First-principles data

According to r²SCAN, AuAl2 (Fm-3m) (fluorite-type structure, in shear on (001) along [110], other stresses relaxed) has a volume change (at 1.4% shear strain) of 0.0 %, a volume change (at 3.5% shear strain) of 0.0 %, a volume change (at 7% shear strain) of -0.1 % and a volume change (at 10.5% shear strain) of -0.1 %.
At the r²SCAN level, MoSi2 (#180) (C40 structure, in shear on (0001) along [-12-10], other stresses relaxed) (remark: treated as a metal, though r2SCAN gives it a small gap) shows a volume change (at 24.5% shear strain) of 3.8 %.
At the r²SCAN level, an ordered substitutional alloy with Cu occupying 1/16 of the W sites in W (#229) (neutral W15Cu cell of symmetry Pm-3m, in tension along [100], other stresses relaxed) shows a volume change (at 13.8% tensile strain) of 4.0 %, a volume change (at 15% tensile strain) of 4.1 %, a volume change (at 16.2% tensile strain) of 4.0 % and a volume change (at 17.5% tensile strain) of 4.0 %.
At the r²SCAN level, CdTe (#216) (in shear on (001) along [100], other stresses relaxed) shows a volume change (at 21% shear strain) of -1.4 %, a volume change (at 24.5% shear strain) of -2.0 %, a volume change (at 25.8% shear strain) of -2.4 %, a volume change (at 26.5% shear strain) of -3.1 %, a volume change (at 26.9% shear strain) of -3.4 % and a volume change (at 27.4% shear strain) of -4.7 %.
At the r²SCAN level, Al2Cu (#140) (C16 structure, in shear on (110) along [001], other stresses relaxed) (remark: the structure may change to another form before the highest stress; past the first instability in r2SCAN) shows a volume change (at 38.5% shear strain) of 6.6 %.
At the r²SCAN level, F2Mg (#136) (rutile-type structure, in tension along [100], other stresses relaxed) shows a volume change (at 30% tensile strain) of 10.5 % and a volume change (at 32.5% tensile strain) of 11.8 %.
At the r²SCAN level, AsIn (#216) (in shear on (111) along [1-10], other stresses relaxed) shows a volume change (at 21% shear strain) of -1.4 %, a volume change (at 24.5% shear strain) of -2.0 %, a volume change (at 28% shear strain) of -2.7 %, a volume change (at 31.5% shear strain) of -3.5 %, a volume change (at 35% shear strain) of -4.6 % and a volume change (at 38.5% shear strain) of -5.8 %.
According to r²SCAN, Hf (P63/mmc) (in shear on (0001) along [2-1-10], other stresses relaxed) has a volume change (at 1.4% shear strain) of 0.0 %, a volume change (at 3.5% shear strain) of 0.0 %, a volume change (at 7% shear strain) of 0.0 %, a volume change (at 10.5% shear strain) of -0.1 %, a volume change (at 14% shear strain) of -0.2 % and a volume change (at 17.5% shear strain) of -0.3 %.
At the r²SCAN level, AlAs (F-43m) (in biaxial tension in (100), equal strains in the plane, free along its normal) shows a volume change (at 0.8% biaxial strain) of 0.8 %, a volume change (at 2% biaxial strain) of 2.0 %, a volume change (at 4% biaxial strain) of 3.9 %, a volume change (at 6% biaxial strain) of 5.5 %, a volume change (at 8% biaxial strain) of 6.9 % and a volume change (at 10% biaxial strain) of 8.1 %.
According to r²SCAN, an ordered substitutional alloy with Au occupying 1/16 of the Mo sites in Mo (#229) (neutral Mo15Au cell of symmetry Pm-3m, in tension along [100], other stresses relaxed) has a volume change (at 12.5% tensile strain) of 3.8 % and a volume change (at 15% tensile strain) of 3.9 %.
At the r²SCAN level, Al3Sc (#221) (L12 structure, in tension along [210], other stresses relaxed) shows a volume change (at 1% tensile strain) of 0.7 %, a volume change (at 2.5% tensile strain) of 1.7 %, a volume change (at 5% tensile strain) of 3.3 %, a volume change (at 7.5% tensile strain) of 4.6 %, a volume change (at 10% tensile strain) of 5.9 % and a volume change (at 12.5% tensile strain) of 7.2 %.
According to r²SCAN, ZrSi2 (Cmcm) (C49 structure, axes c < a < b, in shear on (100) along [001], other stresses relaxed) has a volume change (at 1.4% shear strain) of 0.0 %, a volume change (at 3.5% shear strain) of 0.2 %, a volume change (at 7% shear strain) of 0.7 % and a volume change (at 10.5% shear strain) of 1.5 %.
According to r²SCAN, GaSb (F-43m) (under a constant hydrostatic tension of 2 GPa, in shear on (111) along [11-2], other stresses relaxed, stress and strain counted from the hydrostatic state) has a volume change (at 42% shear strain) of -4.7 % and a volume change (at 45.5% shear strain) of -5.6 %.
According to r²SCAN, RhAl (Pm-3m) (in tension along [100], other stresses relaxed) (remark: past the first instability in r2SCAN) has a volume change (at 27.5% tensile strain) of 9.1 %, a volume change (at 30% tensile strain) of 10.1 %, a volume change (at 32.5% tensile strain) of 11.0 %, a volume change (at 35% tensile strain) of 12.2 %, a volume change (at 37.5% tensile strain) of 13.4 % and a volume change (at 40% tensile strain) of 14.6 %.
At the r²SCAN level, CZr (#225) (in shear on (110) along [1-10], other stresses relaxed) shows a volume change (at 1.4% shear strain) of 0.0 %, a volume change (at 3.5% shear strain) of 0.2 %, a volume change (at 7% shear strain) of 0.7 % and a volume change (at 10.5% shear strain) of 1.5 %.
According to r²SCAN, HfN (#225) (in tension along [111], other stresses relaxed) (remark: past the first instability in r2SCAN) has a volume change (at 35% tensile strain) of 24.1 %, a volume change (at 37.5% tensile strain) of 26.6 %, a volume change (at 40% tensile strain) of 29.2 %, a volume change (at 42.5% tensile strain) of 31.3 %, a volume change (at 45% tensile strain) of 33.7 % and a volume change (at 47.5% tensile strain) of 35.5 %.